Calculated properties

We ran r2SCAN+U on Na2FeCl2F4 (C2/m) and found that its effective hole mass 18° away from the [101] direction is 3.5 m₀ and its effective hole mass 9° away from the [101̄] direction is 12 m₀.

When NiHfTeO₆ (No. 163) is calculated with r2SCAN+U, the main component Vzz of the EFG tensor at Ni is -0.31 ×10²¹ V/m², the EFG asymmetry (Ni) is 0.00, the unsigned quadrupole coupling constant (QCC) of Ni is 1.22 MHz, the highest-frequency Ni NQR line is 0.609 MHz, the main component Vzz of the EFG tensor at Hf is 25.3 ×10²¹ V/m² and the EFG asymmetry (Hf) is 0.00.

We ran r2SCAN + spin-orbit coupling on NaCu₂ZrCl₈ (No. 2) and found that its orbital magnetic moment of copper with spins along [−0.21 −0.25 1] is 0.024 μB and its orbital magnetic moment of copper with spins along [0.07 1 0.37] is 0.026 μB.

When CuCoSiS₄ (No. 74) is calculated with DFT-r2SCAN, the net spin moment is 0.00 μ_B/atom.

When Ca2Pt7AlAs3 (I-4m2) is calculated with DFT-r2SCAN, the plasma energy ħω_p is 2.27 eV, the vF,rms is 3.32 ×10⁵ m/s, the bulk resistivity × electron mean free path is 35.6 ×10⁻¹⁶ Ω m², the minimum plasma energy ħω_p is 1.47 eV, the maximum Drude plasma frequency is 2.58 eV and the product of bulk resistivity and mean free path (ρ0λ) along the optimal axis is 26.9 ×10⁻¹⁶ Ω m².

When Mg3Ni (P42/mnm) is calculated with DFT-r2SCAN, the resistivity × MFP, worst axis is 18.6 ×10⁻¹⁶ Ω m².

We ran DFT-r2SCAN on Ti₃MoZn₂ (No. 65) and found that its stiffness matrix element C44 is 64.8 GPa, its stiffness matrix element C55 is 61.8 GPa and its stiffness matrix element C66 is 33.7 GPa.

When Sc₂Mn₃RhSi₄ (No. 115) is calculated with DFT-r2SCAN, the number of 3p electrons per silicon atom in filled states is 3.1 and the DOS-weighted average of E − EF over occupied Si 3p states is -3.79 eV.

When NaLaS2 (R-3m) is calculated with r2SCAN+rVV10, the atomic volume is 25.1 Å^3/atom.

When Y2B5 (C2/c) is calculated with DFT-r2SCAN, the density of states at the Fermi energy is 0.19 per eV per atom.

When NbPt8Ga2 (C2/m) is calculated with DFT-r2SCAN, the E_f is -0.53 eV atom⁻¹.

We ran r2SCAN+U on Sr₄MnSn₃O₁₂ (No. 229) and found that its theoretical electronic band gap is 2.13 eV.

We ran DFT-r2SCAN on LaIrGeP (No. 129) and found that its density of states at the Fermi level with spin-orbit coupling is 0.34 per eV per atom.

When AgTiO3 (P-1) is calculated with DFT-r2SCAN, the stiffness matrix element C24 is 19.2 GPa, the stiffness matrix element C25 is 2.7 GPa, the stiffness matrix element C26 is -33.7 GPa, the stiffness matrix element C34 is 25.1 GPa, the stiffness matrix element C35 is -19.4 GPa and the stiffness matrix element C36 is -0.5 GPa.

When Sc₃Nb₃Ru₁₀B₄ (No. 38) is calculated with DFT-r2SCAN, the plasma energy ħω_p is 3.33 eV, the vF,rms is 3.02 ×10⁵ m/s, the bulk resistivity × electron mean free path is 14.9 ×10⁻¹⁶ Ω m², the minimum plasma energy ħω_p is 2.50 eV, the maximum Drude plasma frequency is 4.49 eV and the product of bulk resistivity and mean free path (ρ0λ) along the optimal axis is 8.55 ×10⁻¹⁶ Ω m².

When Y₃Mg₃Pd₂Ag (No. 189) is calculated with DFT-r2SCAN, the interband contribution to ε2 at 3 eV is 9.1 and the interband contribution to ε2 at 5 eV is 4.5.